Simulation summary

r2SCAN+rVV10 run on bare Ru(0001), reaction CoCp(CO)2 → Co(C5H5)(CO)* + CO* (CoCp(CO)2 = dicarbonyl(cyclopentadienyl)cobalt), 1.01 nm² cell (remark: not checked against measurements) finished: energy of the adsorbed products relative to the separated reactants = -4.20 eV
r2SCAN+rVV10//rev-vdW-DF2 run on scission of surface-bound RhH(PF₃)₄ into surface-bound RhH(PF₃)₃ and PF₃ on Rh(111) (remark: this method puts whole depositions too far uphill; an adsorbed state has a lower form, perhaps behind a barrier; the slab's lower magnetic state isn't used) finished: ΔE_rxn (species adsorbed separately) = -2.27 eV
RPBE//r2SCAN+rVV10 run on TiN(111), with a full layer of O in the places of the next N, and H on one O in three, reaction O-H* + Ru(EtCp)2 → O-Ru(EtCp)* + EtCpH (Ru(EtCp)2 = bis(ethylcyclopentadienyl)ruthenium), 0.93 nm² cell (remark: not checked against measurements) finished: energy of the adsorbed products relative to the separated reactants = 2.53 eV, reaction energy from the separated reactants to the separated products = 1.60 eV, desorption energy E_des of the gas-phase product = -0.93 eV
RPBE//rev-vdW-DF2 run on the reaction Ta(CH3NCH2)* → Ta* + CH3NCH2* on N-terminated ε-TaN(10-11) (remark: this method puts whole depositions too far uphill) finished: ΔE_rxn (species adsorbed separately) = 0.73 eV
r2SCAN+rVV10 run on amorphous SiO2 with 4.1 OH per nm², carrying the product of O-H* + Ru(C6H6)(chd) → O-Ru(C6H6)(chd·H)*, reaction Ru(C6H6)(chd·H)* + H2 → RuH(C6H6)* + chd·H2, 1.45 nm² cell (remark: not checked against measurements; one patch of a glass that a learned potential made; the precursor's own reaction is doubtful; the reference surface relaxed to a lower form; the slab has a lower form) finished: energy of the adsorbed products relative to the separated reactants = 0.42 eV, reaction energy from the separated reactants to the separated products = 0.99 eV, desorption energy E_des of the gas-phase product = 0.57 eV
optB88-vdW//rev-vdW-DF2 run on reaction Mo(cyclo[C(CHCH3)CHCHCHCHCH])(PhEt)* → Mo(PhEt)* + cyclo[C(CHCH3)CHCHCHCHCH]* on Mo(111), PhEt: ethylbenzene (remark: this method puts whole depositions too far uphill) finished: ΔE_rxn (species adsorbed separately) = -0.43 eV
r2SCAN+rVV10//rev-vdW-DF2 run on CH₃CH₂CH₂CH₃* ⟶ CH₃CH₂CH₂CH₂* + H* dissociation on the mixed Ru/Si-terminated (110) facet of RuSi (CsCl type) (remark: not checked against measurements) finished: ΔE_rxn (species adsorbed separately) = 0.56 eV
rev-vdW-DF2 run on the reaction SiF(CH3)2* → SiFCH3* + CH3* on W(110) (remark: not checked against measurements) finished: ΔE_rxn (species adsorbed separately) = -0.44 eV
rev-vdW-DF2//r2SCAN+rVV10 run on Si(100)-(2×1), with one H on each dimer atom, reaction Si-H* + Si3H8 → Si-SiH2(SiH3)* + SiH4, 1.18 nm² cell (remark: not checked against measurements) finished: energy of the adsorbed products relative to the separated reactants = -0.47 eV, reaction energy from the separated reactants to the separated products = -0.34 eV, desorption energy E_des of the gas-phase product = 0.13 eV
RPBE//rev-vdW-DF2 run on the reaction SiH2I* → SiHI* + H* on Si-terminated tetragonal MoSi2(112) (remark: not checked against measurements) finished: ΔE_rxn (species adsorbed separately) = -0.27 eV
r2SCAN+rVV10//rev-vdW-DF2 run on conversion of adsorbed IrCl(CO)₃ and adsorbed AlH₃ into adsorbed Ir(CO)₃ and adsorbed AlH₃Cl on Al/Ir-terminated IrAl(110) (remark: this method puts whole depositions too far uphill; a bond is so stretched that an adsorbate may be little more than its pieces) finished: ΔE_rxn (species adsorbed separately) = -0.93 eV
rev-vdW-DF2 run on reaction SiBr* → Br* + Si* on Si/Ti-terminated C54-TiSi2(131) (axes a < b < c) (remark: not checked against measurements) finished: ΔE_rxn (species adsorbed separately) = -1.38 eV
r2SCAN+rVV10 run on a-Al₂O₃ slab with 7.2 surface OH per nm², reaction OH* + imidazole → N2C3H3* + H2O, 1.11 nm² cell (remark: not checked against measurements; one patch of a glass that a learned potential made; other bonds change too; the slab has a lower form) finished: energy of the adsorbed products relative to the separated reactants = -0.12 eV, reaction energy from the separated reactants to the separated products = 0.93 eV, desorption energy E_des of the gas-phase product = 1.05 eV
optB88-vdW//rev-vdW-DF2 run on the reaction AlH(CH3)* → Al(CH3)* + H* on Al/Rh-terminated RhAl(110) (remark: this method puts whole depositions too far uphill; a bond is so stretched that an adsorbate may be little more than its pieces) finished: ΔE_rxn (species adsorbed separately) = -0.07 eV
r2SCAN+rVV10//rev-vdW-DF2 run on reaction CoO(Cp)* → CoO* + (Cp)* on Co(0001) (remark: this method puts whole depositions too far uphill) finished: ΔE_rxn (species adsorbed separately) = 0.18 eV
optB88-vdW//rev-vdW-DF2 run on splitting of the cyclic adsorbate CH₂CHCHCHCHCH into adsorbed C₆H₆ and one hydrogen adatom on the (111) face of iridium (remark: not checked against measurements) finished: ΔE_rxn (species adsorbed separately) = -0.41 eV
RPBE//rev-vdW-DF2 run on Co(CO)₃(ads) → Co(CO)₂(ads) + CO(ads) on CoSi₂(111) (Si termination, Si precoverage 16.1 nm⁻²), 1.12 nm² cell (remark: this method puts whole depositions too far uphill) finished: ΔE_rxn (species adsorbed separately) = -0.07 eV
optB88-vdW//rev-vdW-DF2 run on scission of surface-bound CH₃C(CH)NC(CH₃)(O)NC(CH₂)CH₂ into surface-bound CH₃C(CH)NC(CH₃)O and CH₂C(CH₂)N on Cu(111) (remark: not checked against measurements) finished: ΔE_rxn (species adsorbed separately) = -0.37 eV
rev-vdW-DF2 run on the reaction Ni(PF3)* → Ni* + PF3* on Ni/Si-terminated NiSi(111) (remark: this method puts whole depositions too far uphill) finished: ΔE_rxn (species adsorbed separately) = 0.82 eV